(0001)-oriented α-Al2O3 with a hydroxylated surface, 15.3 bridge-bonded OH per nm², reaction O-AlMe2* → O-Al(CH2)* + CH4 (hydrogen transfer between ligands; following O-H* + AlMe3 → O-AlMe2* + CH4; the grafted Al is bonded to one O and one OH of the surface), 1.37 nm² cell by r2SCAN+rVV10 → Bader partial charge of the reacting aluminum atom at the transition state 2.47 e, Bader partial charge of the reacting hydrogen atom at the transition state 0.20 e